HgYAuGa [F-43m] by HSE → computed band gap 0.0 eV
In2Si2O7 [C2/m] by DD-r2SCANH → computed band gap 6.3 eV
CsNa2CuO2 [I4/mmm] by DSH → computed band gap 5.2 eV
Ti2VBi [P4/mmm] by HSE → computed band gap 0.0 eV
AgLaO2 [P6_3/mmc] by HSE → computed band gap 2.6 eV
wurtzite BP, uniaxial [0001] strain of +1.6% by LDA → computed band gap 0.8 eV; vs expt.: unstrained BP (zinc blende, F-43m): band gap = 2.0 eV
ZrNiSi4 [R-3m] by GGA-PBEsol → computed band gap 0.0 eV
VPdSi2 [P4/mmm] by HSE → computed band gap 0.0 eV
SrMg2AsP [P3m1], periodic 1/1 multilayer by B1WC → computed band gap 2.1 eV
L12 TaRh3, uniaxial [001] strain of +2.4% by HISS+SOC → computed band gap 0.0 eV
ordered Zr0.5Ti0.5N [Pmma] by HISS → computed band gap 0.0 eV
In2O3 [Pbcn], -3% biaxial strain in the (010) plane by HSE → computed band gap 2.7 eV; vs expt.: In2O3 (Ia-3): optical gap = 3.75 eV (direct, undoped)
Al5As2Sb3 [I-4m2], +2% biaxial strain in the (001) plane, other dimensions held by HSE → computed band gap 1.4 eV
Sn3Ge3Se2Te4 [Cm] by optPBE-vdW → computed band gap 0.4 eV
GaAlS2Se [Cm] by GGA-PBEsol → computed band gap 1.7 eV
Hf2PtNi [Amm2] by PBEsol+DMFT → computed band gap 0.0 eV
Sn3GeO8 [P-4m2], -2% biaxial strain in the (110) plane by WC → computed band gap 1.2 eV
In2MnCdF6 [Fm-3m], keeping the In2MnZnF6 lattice by rev-vdW-DF2 → computed band gap 0.5 eV
SrGa2O4 [C2] by MS-B86bl → computed band gap 3.3 eV; vs expt.: SrGa2O4 (phase not stated): optical gap = 4.7 eV (optical absorption)
SrNi2Cu3 [P6/mmm] by LAK → computed band gap 0.0 eV
SrIr2B2 [Fddd] by GGA-PBEsol → computed band gap 0.0 eV
ordered BaS0.75Se0.25 [Pm-3m] by HSE → computed band gap 3.0 eV
Au3Ag4 [Immm] by HSE → computed band gap 0.0 eV
NbAu [Cmme] by SG4 → computed band gap 0.0 eV